Simulation summary

crystal & symmetry & case & method & remark & formation energy per atom [eV atom⁻¹] & observed \\
\hline
ZnSnO$_{2}$ & P$\bar{6}$m2 & - & GGA-PBEsol & doubtful: it includes the strain energy of another functional's geometry & -0.9 & - \\
Ge8SSe4Te3 & Pm & - & r²SCAN & doubtful: it includes the strain energy of another functional's geometry & -0.1 & - \\
ordered Ge$_{0.5}$Sn$_{0.5}$Se$_{0.5}$Te$_{0.5}$ & P4/mmm & - & vdW-DF-cx & - & -0.3 & - \\
Hf$_{2}$ScYO$_{7}$ & C2 & - & MACE-MPA-0+D3(BJ) (machine-learned potential) & - & -3.7 & - \\
MoTaTe$_{4}$ & - & two-dimensional crystal & rev-vdW-DF2 & - & -0.1 & - \\
In$_{2}$BAlN$_{4}$ & Pm & - & PET-OMat-S (machine-learned potential) & - & -0.2 & - \\
ordered Sn$_{0.25}$Si$_{0.25}$Ge$_{0.5}$ & P$\bar{4}$m2 & - & DFT-LDA & doubtful: it includes the strain energy of another functional's geometry & 0.1 & - \\
SnBaSTe & Pmm2 & - & GGA-PBE & doubtful: it includes the strain energy of another functional's geometry & -1.0 & - \\
ordered In$_{0.5}$Ga$_{0.5}$Se$_{0.75}$Te$_{0.25}$ & P3m1 & - & PET-OMat-S+D3(BJ) (machine-learned potential) & - & -0.4 & - \\
HgCdMgS$_{3}$ & P3m1 & - & GGA-PBEsol & - & -0.7 & - \\
In$_{3}$BN$_{4}$ & Pm & - & PET-OMat-S (machine-learned potential) & - & 0.1 & - \\
HgCl & I4/mmm & - & r2SCAN+D3(BJ) & - & -0.7 & formation enthalpy = -264.9 kJ/mol for Hg2Cl2 (calomel, tetragonal, 298 K) \\